Simulation summary

Compound & Case & Method & Remark & Initial-state contribution to the Ga 1s binding energy shift from the average over Ga atoms in the defect-free film [eV] & Ga 1s BE shift (initial state only, same atom, defective minus pristine) [eV] \\
\hline
glassy InGaZnO4 & Ga atom (bonded to 4 O; 3.95 Å from the defect) at an O vacancy (charge 0; the missing O was bonded to 3 In and 1 Zn; nearest metals Zn at 1.6 Å, In at 2.0 Å, In at 2.3 Å, In at 2.5 Å and Zn at 3.0 Å) & DFT-r2SCAN & not checked against measurements; a learned potential made the glass; with the core hole its sign may differ & -0.15 & -0.04 \\